Calculated properties

According to RPBE//r2SCAN+rVV10, an inhibitor layer of octylphosphonic acid (bound by OctPO3H2 → PC8H18O3* + ½ H2) on bare copper(111) (surface cell area 1.48 nm²) (remark: r2SCAN+rVV10 missed its lab check on layers' densities and losses) has a mean reaction energy of the molecules added between 4 and 4.7 per nm² of 0.54 eV, a mean reaction energy of the molecules added between 4.7 and 5.4 per nm² of 3.32 eV and a mean reaction energy of the molecules added between 5.4 and 6.1 per nm² of 6.69 eV.
According to ωB97M-V//r2SCAN+rVV10, an inhibitor layer of (dimethylamino)trimethylsilane (bound by SiMe3(NMe2) + H* → SiC3H9* + C2H7N) on hydroxylated α-cristobalite SiO2(101) (4.9 single silanols/nm²) (surface cell area 1.63 nm²) (remark: r2SCAN+rVV10 missed its lab check on layers' densities and losses) has a mean reaction energy of the molecules added between 0 and 0.6 per nm² of -1.03 eV, a mean reaction energy of the molecules added between 0.6 and 1.2 per nm² of -1.03 eV, a mean reaction energy of the molecules added between 1.2 and 1.8 per nm² of -1.00 eV, a mean reaction energy of the molecules added between 1.8 and 2.5 per nm² of -1.02 eV and a mean reaction energy of the molecules added between 2.5 and 3.1 per nm² of -0.40 eV.
According to optB88-vdW//r2SCAN+rVV10, an inhibitor layer of (dimethylamino)trimethylsilane (bound by SiMe3(NMe2) + F* → C2H6N* + SiC3H9F) on non-crystalline HfO2 with an areal fluorine density of 6.7 atoms nm⁻² (surface cell area 1.19 nm²) (remark: r2SCAN+rVV10 missed its lab check on layers' densities and losses; another form might fill its gaps; one patch of a glass that a learned potential made; the slab has a lower form; this layer may not form) has a mean reaction energy of the molecules added between 1.7 and 2.5 per nm² of -0.08 eV and a mean reaction energy of the molecules added between 2.5 and 3.3 per nm² of 0.40 eV.
At the r2SCAN+rVV10 level, an inhibitor layer of 1-octanethiol (bound by OctSH → C8H17S* + ½ H2) on bare W(110) (1.48 nm² cell) (remark: this method missed its lab check on layers' densities and losses) shows a mean reaction energy of the molecules added between 0 and 0.7 per nm² of -3.28 eV, a mean reaction energy of the molecules added between 0.7 and 1.3 per nm² of -3.37 eV, a mean reaction energy of the molecules added between 1.3 and 2 per nm² of -3.02 eV, a mean reaction energy of the molecules added between 2 and 2.7 per nm² of -2.83 eV, a mean reaction energy of the molecules added between 2.7 and 3.4 per nm² of -2.77 eV and a mean reaction energy of the molecules added between 3.4 and 4 per nm² of -3.53 eV.